DFT results

Calculations on InLaSr$_{2}$Te$_{4}$ (P2/m, no. 10) with mBEEF yield a formation energy of -1.53 eV per atom.
With MACE-MPA-0 (machine-learned potential), we obtain for Rb2MnCl4 (I4/mmm) a formation energy of -1.74 eV per atom.
Calculations on NiFe$_{2}$B$_{2}$ (P4/mbm, no. 127) with HSE (remark: doubtful: it includes the strain energy of another functional's geometry) yield a formation energy of -0.13 eV per atom.
Calculations on zinc-blende TiC (F-43m) with WC yield a formation energy of -0.16 eV per atom. When TiC (Fm-3m) is measured, the formation enthalpy is -44.1 kcal/mol (298 K, composition TiC0.996, corrected with newer TiO2 formation heat, combustion calorimetry).
With mBEEF, we obtain for GaCuPd$_{2}$ (P4/mmm, no. 123) a formation energy of -0.54 eV per atom.
With PBE+U, we obtain for Ni$_{2}$KCs$_{2}$F$_{7}$ (I4/mmm, no. 139) a formation energy of -2.69 eV per atom.
With rVV10, we obtain for XeC$_{2}$O$_{4}$F$_{2}$ (C2/m, no. 12) a formation energy of -1.18 eV per atom.
Calculations on Ga$_{3}$BPAs$_{2}$Sb (P1, no. 1) with HSE yield a formation energy of -0.23 eV per atom.
Calculations on CdBeGeO$_{4}$ (I$\bar{4}$, no. 82) with RPA@r2SCAN yield a formation energy of -2.08 eV per atom.
With LDA, we obtain for Pt2V2Se5Te3 (P3m1) (remark: doubtful: it includes the strain energy of another functional's geometry) a formation energy of -0.33 eV per atom.
Calculations on palladium silicide (P6$_{3}$/mmc, no. 194) with GGA-PBEsol yield a formation energy of -0.57 eV per atom. Experimentally, Pd2Si (P-62m) has a formation enthalpy of -240 kJ/mol (298 K).
Calculations on manganese hexafluorozirconate (R$\bar{3}$, no. 148) with mBEEF yield a formation energy of -3.61 eV per atom.